Computed values

D019 WIr3, Pt_W, 1 out of 6 by rev-vdW-DF2 (remark: doubtful: it includes the strain energy of another functional's geometry) → substitution energy 2.06 eV
tetragonal CoNi3Cu4 [#115], Mn_Co, 1 out of 4 by PBEsol → substitution energy -0.48 eV
tetragonal SrCa11 [#123], Y_Ca (site 3 of 5), 1 out of 22 by PET-OMAD-S (machine-learned potential) → substitution energy 0.44 eV
palmierite-type Sr3V2O8, Rb_Sr (6-fold site), 1 out of 12 by LDA (remark: doubtful: it includes the strain energy of another functional's geometry) → substitution energy 5.49 eV
orthorhombic Pd13In3 [#38], Zn_In (next to 1 In and 11 Pd), 1 out of 6 by r2SCAN → substitution energy 0.56 eV
K2MgCl2I2 [I4/mmm], Te substituting for Cl, 1 in 10 by LDA (remark: doubtful: it includes the strain energy of another functional's geometry) → substitution energy 4.31 eV
rhombohedral Ga7Te10 [#155], Mo_Te (site 2 of 5), 1 out of 20 by r2SCAN+D3(BJ) → substitution energy 4.03 eV
Y2Ni3TiGe4 [P-4m2], Mn substituting for Ni (8-fold site), 1 in 12 by SevenNet-l3i5 (machine-learned potential) → substitution energy 0.64 eV
tetragonal YTaGe [#139], Hf_Ta, 1 out of 10 by MACE-MPA-0 (machine-learned potential) → substitution energy -0.35 eV
ScAl3N4 [P3m1], Si substituting for Al (site 4 of 6), 1 in 18 by WC (remark: doubtful: it includes the strain energy of another functional's geometry) → substitution energy 1.75 eV
orthorhombic LaGaO3 [Pnma], Ca substituting for La, 1 in 8 by PBEsol → substitution energy 3.63 eV
tetragonal Ga2Al2AsSb3 [#115], Zn_Ga, 1 out of 8 by HSE06 (remark: doubtful: it includes the strain energy of another functional's geometry) → substitution energy 0.76 eV